## Pt₈Zn₂Sb (C2/m)
r2SCAN results
electronic density of states at the Fermi level N(EF): 0.65 per eV per atom

## Eu₃Ni₁₃B₂ (P6/mmm)
r2SCAN results
electronic density of states at the Fermi level N(EF): 1.09 per eV per atom

## K₆PtAs₂ (R3̄m)
r2SCAN+rVV10 results
electronic density of states at the Fermi level N(EF): 0.037 per eV per atom

## LaCe₃Y₂N₆ (C2/m)
r2SCAN results
electronic density of states at the Fermi level N(EF): 0.54 per eV per atom

## AgSn₂Bi (P4/mmm)
r2SCAN+rVV10 results
electronic density of states at the Fermi level N(EF): 0.53 per eV per atom

## Pd₆Ge₂As (P6̄2m)
r2SCAN results
electronic density of states at the Fermi level N(EF): 0.18 per eV per atom

## Yb₂Ru₂O₇ pyrochlore
r2SCAN results
electronic density of states at the Fermi level N(EF): 0.86 per eV per atom

## La₂TaN₃ (C2/c)
r2SCAN results
electronic density of states at the Fermi level N(EF): 0.15 per eV per atom

## Mn₃CoP₂ (Pmc2₁)
r2SCAN results
electronic density of states at the Fermi level N(EF): 0.096 per eV per atom

## Ca₅Mg₂Ga (Pbam)
r2SCAN results
electronic density of states at the Fermi level N(EF): 0.74 per eV per atom

## Ba₂Rh₄InSn (P3̄m1)
r2SCAN results
electronic density of states at the Fermi level N(EF): 0.42 per eV per atom

## TaPdGe (Pnma)
r2SCAN results
electronic density of states at the Fermi level N(EF): 0.50 per eV per atom

## Ca₂PtZn₂ (C2/m)
r2SCAN results
electronic density of states at the Fermi level N(EF): 0.54 per eV per atom

## Mg2AlSi (P21/m)
r2SCAN results
electronic density of states at the Fermi level N(EF): 0.23 per eV per atom

## AgNi₄Se₈ (F4̄3m)
r2SCAN results
electronic density of states at the Fermi level N(EF): 0.55 per eV per atom

## Yb₅Au₃ (I4/mcm)
r2SCAN results
electronic density of states at the Fermi level N(EF): 0.88 per eV per atom

## Ca₂AgZn₂ (C2/c)
r2SCAN results
electronic density of states at the Fermi level N(EF): 0.66 per eV per atom

## SrCu₂Bi₂ (P2₁/m)
r2SCAN+rVV10 results
electronic density of states at the Fermi level N(EF): 0.30 per eV per atom

## Sc5TiAl4 (P4/mmm)
r2SCAN results
electronic density of states at the Fermi level N(EF): 0.48 per eV per atom

## Hf₂SnB (R3̄m)
r2SCAN results
electronic density of states at the Fermi level N(EF): 0.24 per eV per atom

## ZrNiAl5 (P4/mmm)
r2SCAN results
electronic density of states at the Fermi level N(EF): 0.31 per eV per atom

## MgAu4Zn5 (C2/m)
r2SCAN results
electronic density of states at the Fermi level N(EF): 0.23 per eV per atom

## TiMn₆Ge₆ (P6/mmm)
r2SCAN results
electronic density of states at the Fermi level N(EF): 0.30 per eV per atom

## Ba₂Au₆Ge (P3̄m1)
r2SCAN results
electronic density of states at the Fermi level N(EF): 0.30 per eV per atom